DFT results

- tetragonal CuAlGeS4 (#82), T/K = 600: DFT (r2SCAN) percentage ratio of third-order to harmonic forces under classical thermal sampling 25, 100 × τ_4ph⁻¹/τ_total⁻¹ for heat-carrying modes 19, percentage contribution of tunneling to thermal conductivity 4
- Ba2AgSb (Fm-3m), at 300 K: r²SCAN+rVV10 percentage ratio of third-order to harmonic forces under classical thermal sampling 24, 100 × τ_4ph⁻¹/τ_total⁻¹ for heat-carrying modes 20, percentage contribution of tunneling to thermal conductivity 8
- monoclinic Ca3Ga2P4 (#15), T/K = 600: DFT (r2SCAN) percentage ratio of third-order to harmonic forces under classical thermal sampling 26, 100 × τ_4ph⁻¹/τ_total⁻¹ for heat-carrying modes 22, percentage contribution of tunneling to thermal conductivity 30
- monoclinic CaSnV2O8 (#12), T/K = 600: DFT (r2SCAN) percentage ratio of third-order to harmonic forces under classical thermal sampling 21, 100 × τ_4ph⁻¹/τ_total⁻¹ for heat-carrying modes 17, percentage contribution of tunneling to thermal conductivity 19
- tetragonal ZnIn2SnP4 (#121), T/K = 600: DFT (r2SCAN) percentage ratio of third-order to harmonic forces under classical thermal sampling 24, 100 × τ_4ph⁻¹/τ_total⁻¹ for heat-carrying modes 32, percentage contribution of tunneling to thermal conductivity 1
- orthorhombic CaB4S7 (#31), T/K = 600: DFT (r2SCAN) percentage ratio of third-order to harmonic forces under classical thermal sampling 18, 100 × τ_4ph⁻¹/τ_total⁻¹ for heat-carrying modes 19, percentage contribution of tunneling to thermal conductivity 33
- monoclinic Sn3S4 (#12), T/K = 300: r²SCAN+rVV10 percentage ratio of third-order to harmonic forces under classical thermal sampling 20, 100 × τ_4ph⁻¹/τ_total⁻¹ for heat-carrying modes 18, percentage contribution of tunneling to thermal conductivity 14
- trigonal Zn5SeS4 (#156), T/K = 600: DFT (r2SCAN) percentage ratio of third-order to harmonic forces under classical thermal sampling 29, 100 × τ_4ph⁻¹/τ_total⁻¹ for heat-carrying modes 23